DFT results

(100)-oriented tetragonal YZrAs surface (I4/mmm, No. 139), slab thickness = 8.1 Å by r2SCAN meta-GGA -> average nearest-neighbour interatomic distance 2.899 Å, distance between the top and bottom atomic planes of the slab 6.483 Å, min. internuclear distance 2.841 Å
(110)-oriented tetragonal Y4AgZn surface (P4/mmm, No. 123), slab thickness = 10.0 Å by PET-OMAD-S (machine-learned potential) -> E_surf 0.93 J m-2
(101)-oriented tetragonal Y3ScAg2 surface (P4/mmm, No. 123), slab thickness = 13.6 Å by GGA-PBEsol -> mean density of states in a window of roughly ±0.2 eV centred on E_F 1.272 states/eV per atom
orthorhombic HfV2P (Cmcm, No. 63), neutral P vacancy, 24 atoms per supercell, pure elements as reference by DFT-LDA (remark: doubtful: it includes the strain energy of another functional's geometry) -> E_f 5.89 eV
monoclinic Sn3SiSeO7 (C2, No. 5) by DFT-LDA (remark: doubtful: it includes the strain energy of another functional's geometry) -> formation energy referenced to the C222 phases of Sn3SiO8 and Sn3SiSe8 164.7 meV per atom
(100)-oriented tetragonal Ta6CrRu surface (I4/mmm, No. 139), slab thickness = 6.7 Å by vdW-DF-cx -> vacuum work function 4.27 eV
tetragonal La2Bi2O4I3Br (I4mm, No. 107) by GW (G0W0@r2SCAN) -> optical transition energy (median) 7.345 eV
vanadium monoxide, slab model of the (11-20) surface, about 9 Å thick, with selenium in place of the outermost oxygen by GGA-PBEsol -> magnetic moment 0.02 μ_B/atom
Ge2PtS2Te2, neutral Ge vacancy in a sheet, 35 atoms/cell by r2SCAN meta-GGA (remark: doubtful) -> CBM depth below vacuum 4.82 eV
WRu3Al2 (P4/mmm), (101) surface, 11.4 Å film by TASK -> mean density of states in a window of roughly ±0.2 eV centred on E_F 0.538 states/eV per atom
tetragonal La2Ag3Zn4In (P-4m2, No. 115), neutral In on the Ag site (5-fold site), 30 atoms/cell by r2SCAN meta-GGA -> mean density of states in a window of roughly ±0.4 eV centred on E_F 0.623 states/eV per atom
Cd5SeS2Te2 (Cm) by TPSS (remark: doubtful: it includes the strain energy of another functional's geometry) -> formation enthalpy -0.50 eV atom⁻¹
monoclinic KLaGeSe4 (P21, No. 4), neutral Ge on the Se site (site 1 of 4), 28 atoms/cell by GGA-PBEsol -> calculated largest E_g near the Fermi energy 0.349 eV, calculated E_gap (HOMO-LUMO) 0.349 eV
(100)-oriented orthorhombic Fe3Al2B2 surface (Cmmm, No. 65), slab thickness = 7.2 Å by GGA-PBEsol -> E_surf 3.10 J m-2
orthorhombic Ba2SiO4 (Pnma) by MACE-MPA-0+D3(BJ) (machine-learned potential) -> formation enthalpy -3.22 eV atom⁻¹; vs experiment: formation enthalpy -2287.8 kJ/mol (298 K)
Cu2Al5 (I4/mmm), (101) surface, 8.3 Å film by HSE06 hybrid DFT (remark: doubtful: it includes the strain energy of another functional's geometry) -> E_surf 1.17 J m-2
Sc2Pd2Sn (P4/mbm), (100) surface, 7.5 Å film by r2SCAN meta-GGA -> E_surf 1.43 J m-2
trigonal Y2RhZn6 (P-3m1, No. 164) by SevenNet-0 (machine-learned potential) -> polycrystalline shear modulus in the Voigt-Reuss-Hill approximation 9.69 GPa, Hill Young's modulus E_H 27.97 GPa, second-order elastic constant C11 95.52 GPa, second-order elastic constant C12 73.79 GPa, second-order elastic constant C13 78.38 GPa, second-order elastic constant C33 85.84 GPa
(100)-oriented monoclinic CaMgAuAl surface (C2/m, No. 12), slab thickness = 10.3 Å by PET-MAD-S 1.6 (machine-learned potential) -> E_surf 0.76 J m-2
monoclinic Sr3Mg2Al4 (C2/m, No. 12) by r2SCAN meta-GGA (remark: doubtful: it includes the strain energy of another functional's geometry) -> formation enthalpy -0.16 eV atom⁻¹
orthorhombic KNa3OBr2 (Immm, No. 71) by MACE-MPA-0 (machine-learned potential) -> max. Γ phonon freq. (computed cell) 350.7 cm^-1
triclinic MgZr5In6 (P-1, No. 2), neutral Zr vacancy (next to 8 In, 1 Mg and 3 Zr), 24 atoms per supercell, pure elements as reference by PET-OMAD-S (machine-learned potential) -> E_f 1.32 eV
orthorhombic Fe3CoPtNi3 (Fmmm, No. 69), neutral Fe on the Ni site (site 3 of 3), 32 atoms/cell by GGA-PBEsol -> mean density of states in a window of roughly ±0.4 eV centred on E_F 0.958 states/eV per atom, spin polarisation in the vicinity of the Fermi level -35.93 %, net spin magnetisation per cell 49.07 μ_B, maximum spin magnetic moment on a single atom 2.744 μ_B
trigonal Ba3Ga3Si2NbO14 (P321, No. 150), H on the O site (site 1 of 3), 2.38% H doping by r2SCAN+D3(BJ) (remark: doubtful: a missing or small moment may come from starting with too little spin, or none) -> calculated largest E_g near the Fermi energy 4.197 eV, calculated E_gap (HOMO-LUMO) 0.000 eV
(110)-oriented L21 TaCo2Al surface, slab thickness = 6.2 Å by DFT-LDA (remark: doubtful: it includes the strain energy of another functional's geometry) -> E_surf 2.66 J m-2
tetragonal Ti2Nb2CN3 (P4/mmm, No. 123) by r2SCAN meta-GGA -> calculated electronic band gap 0.00 eV
(110)-oriented cubic TiPdZnAl surface (F-43m, No. 216), slab thickness = 4.4 Å by r2SCAN meta-GGA -> E_surf 1.54 J m-2
(010)-oriented monoclinic TiMo2NbC4 surface (C2/m, No. 12), slab thickness = 6.1 Å by r2SCAN meta-GGA -> average nearest-neighbour interatomic distance 2.039 Å, distance between the top and bottom atomic planes of the slab 4.666 Å, min. internuclear distance 1.990 Å
hexagonal Ta2WVS8 (P-6m2, No. 187), Bi on the S site (site 4 of 4), substitution level 1/24 by HSE06+D3(BJ) (remark: doubtful) -> net spin magnetisation per cell 6.276 μ_B
monoclinic Ca2MnSbO6 (C2/m, No. 12) by HSE06 hybrid DFT (remark: not the ground state) -> calculated largest E_g near the Fermi energy 2.576 eV, calculated E_gap (HOMO-LUMO) 2.576 eV, maximum spin magnetic moment on a single atom 3.486 μ_B
hexagonal Hf2AuN (P63/mmc, No. 194) by r2SCAN meta-GGA -> mean density of states in a window of roughly ±0.4 eV centred on E_F 0.420 states/eV per atom
monoclinic Ta2ZnBrCl5 (Cm, No. 8) by vdW-DF2 (remark: doubtful: it includes the strain energy of another functional's geometry) -> formation energy referenced to the C2/m phases of Ta2ZnBr6 and Ta2ZnCl6 7.078 meV per atom